| Compound | Case | Theory | Remark | Ni 2p3/2 BE shift from the substrate signal [eV] | Ni 2p3/2 initial-state shift vs. the substrate line [eV] | Core-hole screening contribution to the Ni 2p3/2 BE shift relative to the substrate signal [eV] |
|---|---|---|---|---|---|---|
| clean NiSi(010) (Pnma setting, b the shortest axis) | surface Ni atom (bonded to H and 4 Si, and to Si of the adsorbate; 0.2 Å above the adsorbate-free surface's top heavy atom) beside intact adsorbed SiH3(NMe2), surface coverage 0.89 nm⁻² | r2SCAN ΔSCF on r2SCAN+rVV10 geometries | its lab check passed, but had no case like this; the thin slab distorts; the surface is metastable, as it has a lower form | 0.02 | -0.09 | 0.11 |
| adsorbate-free Ni(111) | surface Ni atom (bonded to 9 Ni, and to Cl of the adsorbate; level with the adsorbate-free surface's top heavy atom; one of 3 alike) beside the adsorbed product of the step MoO2Cl2 → MoO2Cl* + Cl*, surface coverage 1.20 nm⁻² | r2SCAN ΔSCF on r2SCAN+rVV10 geometries | its lab check passed, but had no case like this; the product may have lower forms; about the mean of a spin-split line | -0.23 | -0.28 | 0.05 |